Computed values

1. CaPtGeSi2 in I4mm, on the lattice of CaNiGeSi2: LDA DOS near E_F (about ±0.2 eV) 0.237 states/eV per atom
2. LiRhS2 in P-3m1, No. 164, [0001], [1-100] shear strain component = +3%: PBEsol wavenumber of the lowest-lying optical phonon at the Brillouin zone centre (negative if imaginary) 162.6 cm⁻¹
3. tungsten trifluoride in C2/m, No. 12, (001) plane strained biaxially by +2.4%, remaining dimensions unchanged: r2SCAN+rVV10 wavenumber of the lowest-lying optical phonon at the Brillouin zone centre (negative if imaginary) 180.8 cm⁻¹
4. SiGeO4 in P2/c, No. 13: r2SCAN density 5.448 g/cm3, nearest-neighbor distance averaged over all atoms 1.783 Å, lattice parameter a 4.198 Å, lattice parameter b 5.180 Å, unit-cell parameter c 4.619 Å, angle β between the conventional lattice vectors a and c 91.25 deg
5. Ga6Si5 in R-3c, No. 167: PBEsol wavenumber of the lowest-lying optical phonon at the Brillouin zone centre (negative if imaginary) 42.03 cm⁻¹
6. Al5Sn in Cmmm, No. 65: PET-OMAD-S (machine-learned potential) mean atomic volume 17.9 A^3/atom
7. Mg3CdO4 in Cmmm, at 5 GPa: r2SCAN+rVV10 mean atomic volume 10.0 A^3/atom
8. BaNi2Ga2 in C2/m, No. 12: r2SCAN DOS near E_F (about ±0.2 eV) 0.614 states/eV per atom, intraband plasma frequency ω_p (isotropic average) 3.211 eV, (ρλ)_avg over directions 19.57 10⁻¹⁶ Ω m²
9. Zr8AgAuIn2 in C2/m, No. 12, (001) plane strained biaxially by +3%, remaining dimensions unchanged: HSE06 (remark: doubtful) E_strain 24.65 meV atom⁻¹
10. B2PAs in I-42d, No. 122, +1.6% biaxial strain parallel to (100): PBEsol theoretical VBM–CBM gap 0.82 eV
11. ErFe2Si2 in I4/mmm, -2% biaxial strain in the (001) plane: HSE06 net magnetization 1.03 μB/atom
12. VW in Cmmm, No. 65: HSE06 DOS near E_F (about ±0.2 eV) 0.696 states/eV per atom, Fermi-surface average of v_F 6.127 10⁵ m/s
13. In6SbAs5 in Cm, No. 8: r2SCAN enthalpy of formation -0.22 eV per atom
14. Ba3STe2 in P-3m1, No. 164: PBEsol m_e* 0.37 m_e
15. SrLa2HfO6 in R3, No. 146: r2SCAN (remark: without LO-TO splitting) highest Γ-point phonon frequency 637 cm⁻¹
16. SrRuIrAs2 in I-4m2, No. 119: rev-vdW-DF2 mean atomic volume 20.0 A^3/atom